DFT results

Q: What does rVV10 give for a sheet of Mn$_2$SSe$_2$ (two monolayers in the same orientation, selenium above sulfur)?
A: The net magnetization is 1.54 μ_B/atom.

Q: What does DFT-r2SCAN give for Al4Se3STe2 (Cm) (remark: doubtful)?
A: The effective mass of electrons is 0.42 m_e.

Q: What does TM give for HfIn3 (I4/mmm)?
A: The DOS within ~0.4 eV of E$_F$ is 0.328 states/eV per atom.

Task: estimate the r2SCAN+SOC result for Hf2GaC (R3m).
Answer: volume 16.2 Å3/atom

Q: What does GAM give for NaLiPbGeBr$_3$Cl$_3$ (R3, no. 146) ((1,1) superlattice)?
A: The effective mass of electrons is 0.88 m_e.

Q: What does DFT-PBEsol give for Cu$_2$SiGeAs$_2$S$_2$ (R3m, no. 160) ((1,1) superlattice)?
A: The DOS within ~0.4 eV of E$_F$ is 0.093 states/eV per atom.

Q: What does DFT-PBEsol give for Fe$_6$AlCd (Pm-3, no. 200) ((1,1) superlattice)?
A: The net magnetization is 1.64 μ_B/atom.

Q: What does DFT-PBEsol give for A15 Ta$_3$Sb?
A: The DOS within ~0.4 eV of E$_F$ is 0.534 states/eV per atom.